Simulation summary

PBEsol on HSE06 geometries gives substitutional Au on the Ga site in GaAs (charge +1, spin 3/2, about C3v symmetry, nucleus: As with 4 Ga at 2.45 to 2.46 Å, 6.19 Å from the atom with the most spin, mean of 6 alike) (remark: the ground state is unsure; not a gapped ground state in this method; the isotropic part lacks core polarization; in a test radical the isotropic part was over 25% off the all-electron value) an isotropic ⁷⁵As hyperfine coupling a of 3.99 MHz and an axial ⁷⁵As hyperfine coupling b (A∥ = a + 2b) of 5.00 MHz.